## gas-phase dissociation LaCl2(OiPr)⁺ → LaCl(OiPr)⁺ + Cl
ωB97M-V//ωB97X-D3(BJ) results
remark: not checked against measurements
D(0 K): 1.44 eV

## amorphous InGaZnO4, O atom (bonded to 1 In, 1 Ga and 1 Zn; 3.94 Å from the defect) at an O vacancy holding two H (charge 0; as one H on metal and a hydroxyl; the missing O was bonded to 3 In; nearest metals In at 2.0 Å, In at 2.1 Å, In at 2.3 Å, Zn at 3.0 Å and Zn at 3.2 Å)
r2SCAN results
remark: such values missed their lab check; a learned potential made the glass; it may ionize in a larger cell; includes a lasting rearrangement of the glass
C_Q(¹⁷O): 3.87 MHz
EFG asymmetry parameter η: 0.01

## a-Si3N4 slab terminated by NH2 (4.3 nm⁻²) and NH (4.3 nm⁻²), reaction C2H2N3* + H2 → triazole + H* at a full inhibitor layer of 1,2,4-triazole (bound by triazole + NH2* → C2H2N3* + NH3; 3.4 per nm²), A = 1.16 nm² per cell
r²SCAN+rVV10 results
remark: one patch of a glass that a learned potential made; the slab has a lower form
q_Bader of the reacting Si atom at the transition state: 3.08 e
q_Bader of the reacting N atom at the transition state: -0.85 e

## SiO2(101) surface in the α-cristobalite phase with a silanol number of 4.9 OH/nm² (single silanols), etch step (*O)2TiF2 + H2O(g) → (*O)TiF2(OH) + *OH (H2O breaking the Ti-O back bond; once the site has reacted with 1 HF; Ti in place of the reacting Si atom; the site also has a dative bond to *OH), simulation cell of 1.63 nm²
transition-state theory on HSE06-D3(BJ)//r²SCAN+rVV10 results
remark: r2SCAN+rVV10 missed its lab check on barriers
log10 of the rate of passage through the TS in s⁻¹ per free site from the gas-phase reactant at 1 Torr and 25 °C: -4.4
log10 of the rate of passage through the TS in s⁻¹ per free site from the gas-phase reactant at 1 Torr and 250 °C: -1.8
log10 of the rate of passage through the TS in s⁻¹ per free site from the gas-phase reactant at 1 Torr and 600 °C: -0.3
log10 of the elementary-step rate constant in s⁻¹ from the adsorbed state at T = 25 °C: -2.8
log10 of the elementary-step rate constant in s⁻¹ from the adsorbed state at T = 250 °C: 3.6
log10 of the elementary-step rate constant in s⁻¹ from the adsorbed state at T = 600 °C: 7.1

## elementary step CO2* → CO* + O* on CO-precovered Ru(0001) (9.8 CO/nm²), in-plane cell area 1.02 nm²
harmonic transition-state theory on RPBE//rev-vdW-DF2 results
remark: the barrier may be too high, as the path starts above the reactants' lowest state
log10(k_rev/s⁻¹) at 300 °C, per site at unit coverages: 1.2

## the reaction Al(C2H5)2(EtCp)* → Al(C2H5)2* + (EtCp)* on Al/Ir-terminated IrAl(110)
RPBE//rev-vdW-DF2 results
remark: this method puts whole depositions too far uphill
reaction energy at infinite separation of the adsorbed species: -0.19 eV

## 4-atom antimony nucleus on the clean monoclinic HfO2(-111) surface, lowest-energy geometry found, no chemical reaction with the support
rev-vdW-DF2 results
remark: the same calculation in r2SCAN+rVV10 missed its lab check
energy released per atom when isolated adatoms aggregate into the cluster (positive if exothermic): 1.38 eV
energy cost of splitting off one atom as an isolated adatom: 1.77 eV
average energy per atom needed to remove all atoms of the cluster from the surface to vacuum as free atoms: 2.63 eV
energy required to break up into separate 2- and 2-atom clusters on the surface: 1.52 eV

## gas-phase dissociative electron attachment e⁻ + S(OH)(OiPr) → S(OiPr) + OH⁻
CCSD(T)//ωB97X-D3(BJ) results
remark: not checked against measurements
0 K thermochemical threshold energy: 1.30 eV